crystal  symmetry  system  theory  remark  result  expt.
WO3  P6, no. 168  -  r2SCAN  -  theoretical direct gap E_g^dir 2.18 eV  WO3 (P21/c): smallest direct gap = 3.5 eV (direct optical gap, photoelectrochemical)
In3As2P  Cmc21, no. 36  wavelength: 850, thickness: 1500, diameter: 30, bias: 3, gap: HSE06, bands: hse06, hole mobility: 200  HSE06, with r2SCAN's spin-orbit correction  with an input set by hand  theoretical bandgap of the photodiode absorber 0.73 eV  -
MgSi2B2O8  Pnma  -  r2SCAN  -  ΔH_f -2.83 eV per atom  -
Cs2TeSe2  Cmc21, no. 36  -  r2SCAN+rVV10  -  theoretical direct gap E_g^dir 1.15 eV  -
CaO  Cmmm, no. 65  -  HSE06  -  theoretical direct gap E_g^dir 4.26 eV; density ρ 3.04 g/cm³; E_hull (compound itself excluded from the hull) 131 meV atom⁻¹  CaO (Fm-3m): density = 3.32 g/cm³ (293 K, approximate); CaO (NaCl structure, Fm-3m): smallest direct gap = 6.88 eV (2 K, at X)
ordered ZnGa0.5Al1.5  P-3m1, no. 164  -  optB86b-vdW  -  atomic volume 16.2 Å3/atom  -
Bi2SbTe  R-3m  (01-15) surface  r2SCAN+rVV10  -  surface formation energy 0.34 J m-2  -
BaCu30O16  C222, no. 21  -  r2SCAN+U  -  density ρ 6.00 g/cm³; E_hull (compound itself excluded from the hull) 14 meV atom⁻¹  -
ZnIr2Se4  Fd-3m, no. 227  temperature: 300  Boltzmann equation in r2SCAN+rVV10  -  directionally averaged lattice thermal conductivity κ_L at room temperature from the r2SCAN phonon BTE 18.90 W m-1 K-1; worst-direction phonon thermal conductivity k_ph at room temperature (Boltzmann transport, r2SCAN) 18.90 W m-1 K-1; max/min LTC anisotropy at room temperature (DFT-r2SCAN + BTE) 1.00; average relative linewidth ⟨Γ/ω⟩ at room temperature from the r2SCAN phonon Boltzmann equation 0.90 %; fractional contribution of intermode tunnelling to κ_ph at room temperature from the phonon Boltzmann equation in r2SCAN 1.00 %  -
Ni2O3  C2/m, no. 12  temperature: 300  HSE06  -  four-phonon scattering rate normalized to the total rate for heat-carrying phonons at room temperature (BTE at the HSE06 level) 3.3 %; Λ at κ_cum/κ_L = 0.5 (HSE06 phonon BTE, 300 K) 50.1 nm  -
B-type Sc2O3  -  -  r2SCAN  -  high-frequency dielectric constant ε_∞ (r2SCAN) 4.63  Sc2O3 (Ia-3): electronic permittivity = 4 (from n squared)
Nb3W2Mo4  P-3m1, no. 164  -  r2SCAN  -  spectral bandwidth of optical hyperbolicity 0.00 eV; chroma √(a*² + b*²) 3; lightness in CIE L*a*b* colour space 81; redness (a*) 3; color coordinate b* -1; smallest eigenvalue of the plasma frequency tensor 6.43 eV  -